First-principles data

When an N atom (bonded to 2 C and W, and to Si of the surface; one of 2 alike) of intact adsorbed W(NtBu)2(NMe2)2 on clean NiSi(010) slab (Miller indices referred to the Pnma cell with b shortest) (adsorption density 0.44 nm⁻²) is calculated with r²SCAN+rVV10 (remark: the thin slab distorts; the surface is metastable, as it has a lower form; partly dissociated, with a bond stretched by over 18%), the d$_{min}$(N–C) is 1.46 Å, the largest bond length d(N–C) is 1.48 Å, the d_N-W is 2.34 Å, the distance from adsorbate N to the bonded surface Si atom is 1.82 Å and the height above the topmost non-hydrogen atom of the adsorbate-free surface is 1.9 Å.

We ran r²SCAN+rVV10 on an N atom (bonded to 2 C and Sn; one of 2 alike) of intact adsorbed Sn(NMe2)4 on clean Cu(111) surface (adsorption density 0.67 nm⁻²) (remark: partly dissociated, with a bond stretched by over 18%; at best metastable, as a reacted form is lower) and found that its d$_{min}$(N–C) is 1.44 Å, its largest bond length d(N–C) is 1.45 Å, its d_N-Sn is 2.06 Å and its height above the topmost non-hydrogen atom of the adsorbate-free surface is 3.8 Å.

When an N atom (bonded to 2 C and Hf; one of 3 alike) of intact adsorbed Hf(NMe2)4 on Si0.5Ge0.5(100)-(2×1), with one Cl on each dimer atom (coverage 0.82 per nm²) is calculated with r²SCAN+rVV10 (remark: one random arrangement of the alloy; at best metastable, as a reacted form is lower), the d$_{min}$(N–C) is 1.44 Å, the largest bond length d(N–C) is 1.45 Å, the d_N-Hf is 2.00 Å and the height above the topmost non-hydrogen atom of the adsorbate-free surface is 2.3 Å.